First-principles data

Calculations on Al2Ga2SbAs3 in Cm with LDA (remark: doubtful: it includes the strain energy of another functional's geometry) yield a mixing energy relative to GaAlSb2 and GaAlAs2 in the Cm structure of 11.48 meV/atom.
With LDA, we obtain for Al2Ga2Sb3As in Cm (remark: doubtful: it includes the strain energy of another functional's geometry) a mixing energy relative to GaAlSb2 and GaAlAs2 in the Cm structure of 18.34 meV/atom.